Computed values

formula, symmetry, system, functional, remark, result
an extra Ir atom in organosilicate glass (SiCOH) with one methyl group to each Si, -, "charge 0, mean over cells' lowest sites", PBEsol on r2SCAN geometries, not checked against measurements; the glass is a bond-switching model, solution energy relative to bulk Ir 4.21 eV; solution energy relative to an isolated Ir atom -4.16 eV
"interstitial Ca impurity in hydrogenated silicon carbonitride dielectric (amorphous SiCN:H, [H] = 21 at.%)", -, "defect charge 0, energetically preferred site of each cell, arithmetic mean over cells", HSE06 on r2SCAN geometries, not checked against measurements; the glass is a bond-switching model; the guest binds to a flaw of the glass in some cells; the glass settled further in some cells, solution energy relative to an isolated Ca atom -5.08 eV
interstitial Pt in amorphous Ta36Si14N50, -, "relaxed from the largest voids, site-averaged", PBEsol on r2SCAN geometries, "not checked against measurements; a learned potential made the glass; the glass settled further at some sites; an estimate, as the glass settled further at some sites", solution energy relative to bulk Pt 0.22 eV
an extra Mo atom in organosilicate glass (SiCOH) with CH2 as a quarter of its bridges, -, "charge 0, mean over cells' lowest sites", HSE06 on r2SCAN geometries, not checked against measurements; the glass is a bond-switching model, solution energy relative to an isolated Mo atom -0.71 eV
tetragonal Al3 Nb1, "I4/mmm, tetragonal", substitutional silver on the niobium site (Ag_{Nb}), optB86b-vdW on r2SCAN geometries, not checked against measurements, dissolution energy of Ag with elemental bulk Ag and Nb as reference states 2.38 eV
tetragonal N1 Ti2, "P4_2/mnm, tetragonal", substitutional gallium on the titanium site (Ga_{Ti}), PBEsol on r2SCAN geometries, not checked against measurements, dissolution energy of Ga with elemental bulk Ga and Ti as reference states 3.10 eV
RuAl, Pm-3m, "Ga on Al's site, rich limits set by the pure elements or spontaneous vacancies, ignoring other compounds", optB86b-vdW on r2SCAN geometries, not checked against measurements, "solution energy of Ga under Ru-rich conditions, relative to bulk Ga -0.56 eV; solution energy of Ga under Al-rich conditions, relative to bulk Ga 0.69 eV"
Mo2C, Pbcn, "N trapped at a vacancy of Mo, N next to 5 Mo, host C displaced off the lattice sites, including the vacancy's formation, N taken from NH3 with release of H2, removed Mo referred to the pure element", r2SCAN+rVV10 on rescaled r2SCAN geometries, not checked against measurements, heat of solution without zero-point correction 3.14 eV; zero-point-corrected dissolution energy (zero-point term from r²SCAN) 2.71 eV
NbSi2, P6222, Mo on Si's site, PBEsol on r2SCAN geometries, not checked against measurements, dissolution energy of Mo with elemental bulk Mo and Si as reference states 2.62 eV
amorphous HfAl2O5 network, -, "one N2 molecule, deepest energy well in a single cell, centered 0.73 Å from the closest atom of the undisturbed matrix, with a closest contact of 2.30 Å between N and Hf", PBE0-D3(BJ) on r2SCAN+rVV10 geometries, "not checked against measurements; a learned potential made the glass; bonds of the glass change; for the intact gas, which may also react with the glass; counted from a lower form of the glass", E(host + dissolved gas) − E(host) − E(free gas) 2.00 eV
trigonal N1 Nb2, "P-31m, trigonal", substitutional sodium on the niobium site (Na_{Nb}), optB86b-vdW on r2SCAN geometries, not checked against measurements, dissolution energy of Na with elemental bulk Na and Nb as reference states 2.64 eV
tetragonal Al2 Cu1, "I4/mcm, tetragonal", substitutional niobium on the copper site (Nb_{Cu}), optB86b-vdW on r2SCAN geometries, not checked against measurements, dissolution energy of Nb with elemental bulk Nb and Cu as reference states 1.67 eV
hexagonal B2 Nb1, "P6/mmm, hexagonal", substitutional osmium on the niobium site (Os_{Nb}), DFT-r2SCAN, not checked against measurements; the ideal crystal is unstable in this method, dissolution energy of Os with elemental bulk Os and Nb as reference states 3.59 eV
cubic Hf1 N1, "Fm-3m, cubic", "substitutional vanadium on the hafnium site, element-rich limits at μi = μi(pure element) or where a vacancy formation energy reaches zero, other compounds neglected", optB86b-vdW on r2SCAN geometries, not checked against measurements, "solution energy of V under Hf-rich conditions, relative to bulk V 1.33 eV; solution energy of V under N-rich conditions, relative to bulk V -0.33 eV"
cubic Al1 Rh1, "Pm-3m, cubic", "substitutional calcium on the aluminum site (Ca_{Al}), element-rich limits at μi = μi(pure element) or where a vacancy formation energy reaches zero, other compounds neglected", RPBE on r2SCAN geometries, not checked against measurements, "solution energy of Ca under Rh-rich conditions, relative to bulk Ca 0.20 eV; solution energy of Ca under Al-rich conditions, relative to bulk Ca 1.78 eV"
VSi2, P6222, "interstitial O, most stable site, O taken from O2 gas", PBEsol on rescaled r2SCAN geometries, not checked against measurements, heat of solution without zero-point correction 0.11 eV; zero-point-corrected dissolution energy (zero-point term from r²SCAN) 0.17 eV